According to r2SCAN, Ba2Ga4In3Zn (space group P-4m2) has an electrons per atom (filled shells, In 5p) of 2.3, a band centre from the Fermi level (filled shells, In 5p) of -3.15 eV, an electrons per atom (filled shells, Ga 4s) of 1.2, a band centre from the Fermi level (filled shells, Ga 4s) of -6.15 eV, an electrons per atom (filled shells, Ga 4p) of 2.5 and a band centre from the Fermi level (filled shells, Ga 4p) of -2.63 eV.

At the r²SCAN+U level, FeO8PuSc2 (space group Cmmm) shows a theoretical band gap of 1.48 eV.

At the r2SCAN level, Ac2LuO7Sb (space group Imma) shows an electron effective mass of 0.43 m_e.

At the r2SCAN level, S3TiY (space group Pnma) shows a theoretical band gap of 0.00 eV.

At the r2SCAN level, La2MoO10Se2 (space group P-1) shows a hole mass (at 14° from the normal to the ac plane) of 6.4 m_e and a hole mass (at 14° from a) of 34 m_e.

At the r²SCAN+rVV10 level, Ac2Cs2NpSe6 (space group C2/m) shows an electron mass (along b) of 9.0 m_e and an electron mass (along a) of 9.3 m_e.

At the r2SCAN level, LaY2Mg (space group P4/mmm) shows a magnetic moment of 0.00 μB/atom.

According to r2SCAN, Ti6AuBi (space group Pm-3) has a states at Fermi level with spin-orbit coupling of 0.73 per eV per atom.